Compound & Symmetry & Case & Functional & Remark & Result \\
\hline
HfCl₄ adsorbate on a dried a-SiO₂ slab with strained, exposed Si and 1.4 free OH groups/nm² & - & molecular adsorbate, areal density 0.69 nm⁻² & RPBE-D3//r2SCAN+rVV10 & the same calculation in r2SCAN+rVV10 missed its lab check; one small patch, and a learned potential made the glass; the surface is metastable, as it has a lower form; at best metastable, as a reacted form is lower in r2SCAN+rVV10 & E_slab+ads − E_slab − E_ads,free -0.95 eV \\
amorphous phase of In-Ga-Zn-O with 2:1:1 cation stoichiometry & - & Zn atom (neighbours O at 1.87, 1.91, 1.99 and 2.15 Å; nearest metal Ga at 3.10 Å; 1.85 Å from the defect) at an O vacancy (charge +2; the missing O was bonded to 1 In, 1 Ga and 2 Zn; nearest metals Zn at 1.9 Å, Ga at 2.0 Å, In at 2.0 Å, Zn at 2.7 Å and Zn at 3.7 Å) & LAK ΔSCF on r2SCAN geometries & not checked against measurements; a learned potential made the glass; includes a lasting rearrangement of the glass; without the cell's charged background, about 0.2 eV higher per unit of positive charge & Zn 2p core-level shift (CLS) from the mean Zn binding energy in the pristine film 0.24 eV \\
gas-phase abstraction Ru(C6H6)(chd) + Cl → Ru(cyclo[CH2CHCHCHCHCH])(C6H6) + HCl & - & chd: 1,3-cyclohexadiene & transition-state theory with Eckart tunneling on PBE0-D3(BJ)//ωB97X-D3(BJ) & not checked against measurements; in ωB97M-V at 300 °C it's limited by collisions, so only an upper bound; overstated, as the saddle lies below the reactants & log10 k at 100 °C (high-pressure limit, k in cm³ molecule⁻¹ s⁻¹) -9.4; log10 k at 200 °C (high-pressure limit, k in cm³ molecule⁻¹ s⁻¹) -9.4; log10 k at 300 °C (high-pressure limit, k in cm³ molecule⁻¹ s⁻¹) -9.3; log10 k at 400 °C (high-pressure limit, k in cm³ molecule⁻¹ s⁻¹) -9.3 \\
InN & P6₃mc & shear displacement of 1/3[11̄00] across the (0001) slip plane, glide set, εxx = εyy = −2% with z along the slip-plane normal & LDA on r2SCAN geometries & not checked against measurements & unstable stacking fault energy γ_usf with relaxation only normal to the slip plane 1587 mJ/m²; GSFE at full slip (normal relaxation only) 55.4 mJ/m² \\